Computed values

r²SCAN gives an O atom (bonded to 3 In and 1 Zn at 2.04 to 2.41 Å) in amorphous ternary oxide containing indium and zinc in a mole ratio of 2 to 1 (quenched structure 4, no defects) (remark: such values missed their lab check; a learned potential made the glass) a ¹⁷O NMR quadrupolar coupling parameter C_Q of 4.32 MHz and a η (EFG) of 0.42.

RPBE on rescaled r2SCAN geometries predicts that a free-standing (001) nanofilm (thickness 1.75 nm) of TiSi in Pnma (film of 28 atomic layers at 300 K, two Si/Ti surface layers, each 1.13 Å from the adjacent Si/Ti layer as cleaved, current flow parallel to [100]) (remark: not checked against measurements) has a ballistic conductance per unit width G/W of 4.75 G₀/nm, a specific ballistic conductance G_b/A of 0.208 ×10¹⁵ S/m², a ballistic conductance per area normalized to the bulk value of 0.857 and a CRTA conductivity divided by the bulk value at identical τ of 0.455.

TASK predicts that near-interfacial O_i defect in an a-Al₂O₃/a-SiO₂ stack (amorphous SiO₂ side of interface 2, depth 0.7 Å, bound to 1 Al and 1 Si in the +1 charge state, 1 Al and 1 Si in the -2 state) (remark: one site in one model; the defect moves or rebonds away from this site; its depth differs with its charge; the same calculation in HSE06 missed its lab check) has a Hubbard U of the defect level, U_eff, with q = 0 as the middle charge state of 2.23 eV and a Hubbard U of the defect level, U_eff, with q = -1 as the middle charge state of 0.44 eV.

r2SCAN-D4/SMD//B3LYP-D4 predicts that Si–P bond cleavage of the SiH₂(OH)–PH₂ cluster (P-doped Si model) by NH₂O⁻ in water (associative attack at 1 molar etchant, with 3 more water molecules included explicitly) (remark: this method missed its lab check; the change with temperature is unreliable) has a decadic logarithm of the Eyring–Polanyi rate per bond in s⁻¹ at 80 °C with etchant at 1 mol dm⁻³ of 7.9.

ωB97M-V/SMD//B3LYP-D4 predicts that transition state 2 of the Si(OH)F₂-GeH₃ + HF₂⁻ reaction in aqueous solution (Si–Ge scission, cluster model of SiGe) (3 further explicit waters, etchant at 1 mol/L, associative path; at this point: Si-F forms and 4 H transfers) has a Si-Ge WBO (bond to leaving group) of 0.79, a charge of the central Si in Knizia's intrinsic atomic orbital scheme of 1.71 e, a leaving-germanium IAO charge of 0.04 e and a Si-F Wiberg bond order (forming bond) of 0.20.

HSE06 predicts that F_{Se} in GeAsSe in Pnna (atoms exchanged with reservoirs of the pure elements) (remark: not checked against measurements) has a defect formation energy of the -1 charge state for E_F at the valence band edge of 0.01 eV.

harmonic transition-state theory on optB88-vdW//rev-vdW-DF2 predicts that *Mo(NH₃)(PF₃) → *Mo(NH₃) + *PF₃ on β-Mo₂N(001) (Mo/N-terminated) (remark: the same calculation in rev-vdW-DF2 missed its lab check on barriers; only an estimate, as no saddle converged) has a decadic logarithm of the forward rate coefficient in s⁻¹ at 200 °C of 12.7, a decadic logarithm of the forward rate coefficient in s⁻¹ at 300 °C of 12.6, a decadic logarithm of the forward rate coefficient in s⁻¹ at 400 °C of 12.6 and a log10(k_rev/s⁻¹) at 300 °C, per site at unit coverages of 10.4.

r²SCAN gives an O atom (bonded to 4 Zn; 2.94 Å from the defect) at interstitial H (charge -1; as H on metal; nearest metals Zn at 1.7 Å, Zn at 1.7 Å, Ga at 2.9 Å, Zn at 3.1 Å and Ga at 3.4 Å) in amorphous InGaZnO_x (In/Ga/Zn molar ratio 1/3/6) (remark: not checked against measurements; a learned potential made the glass; usually not the lowest form at this charge; without the cell's charged background, about 0.2 eV higher per unit of positive charge; with the core hole its sign may differ) an initial-state contribution to the O 1s binding energy shift from the average over O atoms in the defect-free film of -0.30 eV and an O 1s binding energy shift in the initial-state approximation, relative to the same atom without the defect of 0.07 eV.

HSE06 predicts that the C_{O}–C_{O} center in ferroelectric orthorhombic HfO₂ (charge -1, spin 1/2, on the O site with 4 Hf at a mean 2.18 Å and the O site with 4 Hf at a mean 2.18 Å, about C1 symmetry, nucleus: C with 1 C at 1.48 Å and 4 Hf at 2.18 to 2.52 Å, part of the defect and with the most spin) (remark: the electron may be partly the host's own) has a smallest-magnitude principal value of the ¹³C hyperfine tensor of -10.3 MHz, a middle principal component of the carbon-13 HFC tensor (ordered by magnitude) of -10.5 MHz, a largest-magnitude principal component of the carbon-13 HFC tensor of 101 MHz and a part of the ¹³C hyperfine constant a_iso due to core-electron spin polarization of -42.2 MHz.

HSE06//r2SCAN+rVV10 predicts that the removal of one surface atom as H2O(g) on α-quartz SiO2(10-10) with 7.6 vicinal silanols per nm², after adsorbing 0.8 HF per nm² (surface unit cell of 1.31 nm²) (remark: not checked against measurements; an upper bound) has an E_rem, lowest value among the sites found, any ligands sourced from the surface of 0.47 eV.

rev-vdW-DF2//r2SCAN+rVV10 predicts that the etch step *Ga + *OH + HF(g) + NH3(g) → *Ga-F + H2O(g) + NH3(g) (HF turning OH into H2O, with NH3 as the proton's relay) on GaN(101̄0) surface with one OH on every surface Ga atom and one H on every surface N atom (0.99 nm² supercell) (remark: not checked against measurements) has an energy change on co-adsorbing the two unreacted molecules (negative means bound) of -1.32 eV, a reaction energy from separated reactants to separated products of -0.23 eV, a reaction energy from separated reactants to separated products at the most favorable site found of -0.23 eV, a relative energy of the adsorbed product state (separated reactants = 0) of -1.25 eV and an energy change on desorption of both gaseous product molecules of 1.03 eV.

r2SCAN+rVV10 gives the etch step *AsH2 + *AsH → *As + AsH3(g) (AsH3 forming from AsH2 and a neighbouring AsH; once the site has reacted with 3 HCl) on bare In0.5Ga0.5As(110) (1.46 nm² cell) (remark: not checked against measurements; includes a rearrangement after desorption; other bonds change too; the alloy is an ordered stand-in; the product's form varies between like surfaces) a desorption energy E_des of the volatile product of -0.21 eV.

r2SCAN ΔSCF on r2SCAN+rVV10 geometries predicts that an F atom (bonded to Mo; accepting an H bond from O; one of 4 alike) of intact adsorbed MoF6 on hydroxylated hexagonal La2O3(0001), with 10.0 OH per nm² (coverage 0.83 per nm²) (remark: not checked against measurements; one of several forms of this termination; the surface is metastable, as it has a lower form; a bond of the surface opens; a little less sure, as it converged slowly) has a F 1s XPS chemical shift referenced to the F atom bonded to Mo in the free MoF₆ molecule of -4.63 eV and a core-hole screening part of the F 1s CLS relative to F bonded to Mo in an isolated MoF₆ molecule of -1.32 eV.

rev-vdW-DF2 predicts that the reaction Ni(CH2CHCH2)(Cp)* → Ni(CH2CCH2)(Cp)* + H* on Si-terminated NiSi2(111) precovered with 15.6 Ni per nm² (1.15 nm² cell) (remark: this method missed its lab check on clean surfaces' barriers; it binds differently on the clean surface; the clean surface's value is doubtful) has a transition-state destabilization relative to the clean surface, both energies referenced to the gas (positive = less stable) of -0.62 eV.

PBEsol predicts that SrHfO₃ perovskite with 1 W on Hf sites and 1 strontium vacancy per 8 f.u. (lowest-energy configuration found, zero stress, space group P1, pseudocubic axes with a ≤ b ≤ c) (remark: not checked against measurements; includes local shifts around the defects) has a mean polar off-centring of hafnium along the a axis of 0.012 angstrom, a mean polar displacement Δ_Hf along b of 0.012 angstrom and a polar displacement parallel to c averaged over hafnium sites of 0.033 angstrom.

TASK predicts that near-interface oxygen vacancy in a-La₂O₃/a-SiO₂ (a-La₂O₃ side of interface 1, d = 1.8 Å) (remark: one site in one model; shallow levels aren't counted; the defect moves or rebonds away from this site; a lower structure may be missing) has a thermodynamically stable charge state with E_F at the valence band maximum of amorphous La₂O₃ of 2 e and a q(E_F = E_CBM), a-La₂O₃ of 0.00 e.